cubic NbC [Fm$\bar{3}$m], Ta dissolved, element-rich limits at μ$_i$ = μ$_i$(pure element) or where a vacancy formation energy reaches zero, other compounds neglected by optB86b-vdW on r2SCAN geometries (remark: the same calculation in r2SCAN missed its lab check; this route is in doubt) -> activation energy for Nb-vacancy-mediated diffusion at equilibrium under Nb-rich conditions, referenced to the most stable site 8.80 eV, C-rich equilibrium activation enthalpy of diffusion via V_Nb, with its most stable site as the zero of energy 8.67 eV
tetragonal Nb$_4$N$_3$ [I4/mmm], Ti dissolved, element-rich limits at μ$_i$ = μ$_i$(pure element) or where a vacancy formation energy reaches zero, other compounds neglected by PBEsol on r2SCAN geometries (remark: the same calculation in r2SCAN missed its lab check) -> activation energy for Nb-vacancy-mediated diffusion at equilibrium under Nb-rich conditions, referenced to the most stable site 5.81 eV, N-rich equilibrium activation enthalpy of diffusion via V_Nb, with its most stable site as the zero of energy 3.77 eV